DFT results

Experiment gives SiTe2 (phase not stated) at ambient pressure a density of 4.39 g/cm³.
Q: What does DFT (r2SCAN) give for SiTe2 [I4/mcm] (at 1.5 GPa)?
A: The a-axis lattice constant is 6.570 Å, the c is 7.213 Å, the ρ is 6.044 g/cc, the mean nearest-neighbour (NN) spacing is 2.918 Å, the shortest bond length from Si to its first coordination sphere is 3.076 Å and the longest Si–X distance (X = first-shell neighbor) is 3.076 Å.

Q: What does DD-RSH-CAM give for Rb4NaLiB2P4 [Cm]?
A: The theoretical VBM–CBM gap is 3.05 eV.

Q: What does DFT (LDA) give for rutile VO2 [P42/mnm]?
A: The density of states N(E) averaged over approximately EF ± 0.2 eV is 0.652 states/eV per atom, the spin polarization near EF is 47.19 % and the largest single-site spin moment (m_max) is 0.685 μB.

Q: What does rVV10 give for TaMnPt6 [P4/mmm]?
A: The density of states N(E) averaged over approximately EF ± 0.2 eV is 0.532 states/eV per atom, the spin polarization near EF is 17.18 %, the Hill shear modulus is 94.44 GPa, the Hill-averaged Young's modulus is 248.2 GPa, the C11 is 360.1 GPa and the C12 is 122.6 GPa.

Task: estimate the hybrid DFT (HSE06) result for Mg6SSeTe4 [P3m1] (+1.12% shear strain between [0001] and [11-20]).
Answer: CBM effective mass 0.25 m0

Task: estimate the DFT (r2SCAN) result for MnCoBi3 [Cmmm] (applied [001]–[010] shear of +3.6%).
Answer: net magnetic moment μ 0.88 Bohr magnetons per atom

Task: estimate the DFT (r2SCAN) result for γ′-TaCo3.
Answer: density of states N(E) averaged over approximately EF ± 0.2 eV 0.712 states/eV per atom, mean carrier speed at the Fermi energy 2.988 10⁵ m/s, Hill shear modulus 154.5 GPa, Hill-averaged Young's modulus 389.1 GPa, C11 422.0 GPa and C12 193.0 GPa

Q: What does hybrid DFT (HSE06) give for ordered Ba0.5Sr0.5Si2 [P6/mmm]?
A: The density of states N(E) averaged over approximately EF ± 0.4 eV is 0.425 states/eV per atom.

Q: What does PET-MAD-S 1.6+D3(BJ) (machine-learned potential) give for SiH3F2NOS [P-1] (at a pressure of 0.5 GPa)?
A: The cell volume per atom is 12.7 Å³ per atom.

Task: estimate the hybrid DFT (HSE06) result for BaAu2HfSe4 [I222].
Answer: theoretical direct gap Eg,dir 2.342 eV

Q: What does DFT (r2SCAN) give for BaPb2Te2Se [Immm] (with the lattice vectors of SrPb2Te2Se)?
A: The CBM effective mass is 0.20 m0.

Q: What does DFT (r2SCAN) give for diiron silicide [P-62m] (at a pressure of 3 GPa)?
A: The density of states N(E) averaged over approximately EF ± 0.2 eV is 0.490 states/eV per atom, the spin polarization near EF is -62.93 % and the largest single-site spin moment (m_max) is 2.544 μB.